DFT-r2SCAN gives Al₂BeS₄ in Pmn2₁ a formation energy from the elements of -1.2 eV atom⁻¹.
DFT-PBE gives MoTiCs₂N₄ in F-43m a formation energy from the elements of -0.7 eV atom⁻¹.
r²SCAN+rVV10 predicts that W₂Tl₃Br₉ in P-3m1 has a formation energy from the elements of -0.6 eV atom⁻¹.
DFT-PBE gives CrNdGe₃ in P6₃/mmc a formation energy from the elements of -0.4 eV atom⁻¹.
r²SCAN+U gives Mn2CrO6 in P1 a formation energy from the elements of -1.9 eV atom⁻¹.
DFT-PBE predicts that B2 uranium monobismuthide has a formation energy from the elements of 0.1 eV atom⁻¹. Experimentally, UBi (Fm-3m) has a formation enthalpy of -73.6 kJ/mol (298 K).
DFT-r2SCAN predicts that KCsGeF₆ in P6₃mc has a formation energy from the elements of -3.0 eV atom⁻¹.
DFT-r2SCAN gives TiNiBaSeS₂ in Cmcm (without spin polarization) a formation energy from the elements of -1.5 eV atom⁻¹.
DFT-PBE predicts that GdLuO3 in Pnma has a formation energy from the elements of -3.4 eV atom⁻¹.
DFT-r2SCAN predicts that hexagonal cesium nickel trifluoride in P6₃/mmc has a formation energy from the elements of -2.6 eV atom⁻¹.
r²SCANh gives CdCaO₂ in I4₁/amd a formation energy from the elements of -2.2 eV atom⁻¹.
DFT-PBE gives Fe₁₀Ti₃Si₇ in I4/mmm a formation energy from the elements of -0.6 eV atom⁻¹.
r²SCAN+U predicts that TcMnBr₄Cl₂ in C2 has a formation energy from the elements of -1.0 eV atom⁻¹.
DFT-r2SCAN predicts that PtHfSi in F-43m has a formation energy from the elements of -1.1 eV atom⁻¹.
r²SCAN+rVV10 predicts that Nb₂SbN₂ in I4/mmm has a formation energy from the elements of -0.8 eV atom⁻¹.
r²SCAN+rVV10 gives Os₂La₂I in P6₃/mmc a formation energy from the elements of -0.7 eV atom⁻¹.
DFT-r2SCAN predicts that Sn₂Li₁₅Si in P6/mmm has a formation energy from the elements of -0.3 eV atom⁻¹.
DFT-r2SCAN gives Ti₂ZrN₄ in Pnma a formation energy from the elements of -1.6 eV atom⁻¹.
DFT-r2SCAN gives GaAuTb in P6₃/mmc a formation energy from the elements of -0.9 eV atom⁻¹.
r²SCAN+rVV10 predicts that ordered K₀.₅Na₀.₅InPo₂ in P4/mcc has a formation energy from the elements of -0.6 eV atom⁻¹.
DFT-r2SCAN gives Al(OH)F2 in P1 a formation energy from the elements of -2.9 eV atom⁻¹.
DFT-PBEsol predicts that CaF2-type Ga₂Pt has a formation energy from the elements of -0.6 eV atom⁻¹.
DFT-r2SCAN predicts that BaCrMn3As3 in Cmme has a formation energy from the elements of -0.7 eV atom⁻¹.
DFT-PBE predicts that lead metatantalate (PbTa₂O₆) in C2/c has a formation energy from the elements of -2.5 eV atom⁻¹.
r²SCAN+rVV10 gives α-palladium dichloride a formation energy from the elements of -0.7 eV atom⁻¹. Measurements on PdCl2 (Pnnm) find a formation enthalpy of -189.9 kJ/mol, or -0.6561 eV/atom (298 K).
DFT-r2SCAN gives BiTi₃ in Pm-3n a formation energy from the elements of -0.2 eV atom⁻¹.
r²SCAN+U gives VLiO₂ in P-1 a formation energy from the elements of -2.5 eV atom⁻¹.
r²SCAN+D4 gives As₃PO₂S₄ in P-1 a formation energy from the elements of -0.6 eV atom⁻¹.
DFT-r2SCAN predicts that G-phase Al₁₆Ni₇Zr₆ has a formation energy from the elements of -0.7 eV atom⁻¹.
r²SCAN+rVV10 gives RbVOF3 in P4mm a formation energy from the elements of -3.1 eV atom⁻¹.
r²SCAN+D4 gives tellurium chloropentafluoride (TeClF₅) in P-1 a formation energy from the elements of -1.9 eV atom⁻¹.
DFT-r2SCAN predicts that Hf3Ni2 in P4/mbm has a formation energy from the elements of -0.3 eV atom⁻¹.